Crystal	Symmetry	System	Method	Lowest barrier to long-range interstitial Cu migration from a machine-learned interatomic potential [eV]
Mg₃WO₆	#146	ion: Cu, by: interstitial, directions: 1	a learned potential (on structures that it relaxed and DFT didn't)	0.58
TiV2O4(OH)2	Pnma	ion: Cu, by: interstitial, directions: 1	a learned potential (on structures that it relaxed and DFT didn't)	0.98
NiFeCrSnO₆	#146	ion: Cu, by: interstitial, directions: 1	a learned potential (on structures that it relaxed and DFT didn't)	1.84
La₅Al₃Ti₃O₁₈	#12	ion: Cu, by: interstitial, directions: 1	a learned potential (on structures that it relaxed and DFT didn't)	5.38
pseudobrookite-type Ga₂TiO₅	-	ion: Cu, by: interstitial, directions: 1	a learned potential (on structures that it relaxed and DFT didn't)	0.98
Lu₂MgHfO₆	#148	ion: Cu, by: interstitial, directions: 1	a learned potential (on structures that it relaxed and DFT didn't)	1.78
HgZn₆O₇	#146	ion: Cu, by: interstitial, directions: 1	a learned potential (on structures that it relaxed and DFT didn't)	1.45
K6Ta5V5O28	Cm	ion: Cu, by: interstitial, directions: 1	a learned potential (on structures that it relaxed and DFT didn't)	1.79
MgAl₂SnN₄	#114	ion: Cu, by: interstitial, directions: 1	a learned potential (on structures that it relaxed and DFT didn't)	2.08
Gd₈V₇O₂₄	#2	ion: Cu, by: interstitial, directions: 1	a learned potential (on structures that it relaxed and DFT didn't)	3.90
BaLa₂O₄	#62	ion: Cu, by: interstitial, directions: 1	a learned potential (on structures that it relaxed and DFT didn't)	1.17
Gd₈Ti₇O₂₄	#2	ion: Cu, by: interstitial, directions: 1	a learned potential (on structures that it relaxed and DFT didn't)	3.66
MgV₂O₄(OH)₂	#62	ion: Cu, by: interstitial, directions: 1	a learned potential (on structures that it relaxed and DFT didn't)	0.57
MgVO₃	#2	ion: Cu, by: interstitial, directions: 1	a learned potential (on structures that it relaxed and DFT didn't)	1.74